formula & symmetry & case & functional & result \\
\hline
orthorhombic CoInGaO$_4$ & Imma, No. 74 & T = 600 K & r²SCAN+U & wavenumber below which modes carry 50% of the heat in a polycrystal with 100 nm grains 85 1/cm; wavenumber below which modes carry 90% of the heat in a polycrystal with 100 nm grains 225 1/cm \\
rhombohedral Mg$_2$AlCr$_3$S$_8$ & R$\bar{3}$m, No. 166 & - & DFT (r2SCAN) & energy above the ground-state hull 1 meV atom⁻¹; cohesive energy 4.22 eV atom⁻¹; volumetric mass density 3.07 g/cm3 \\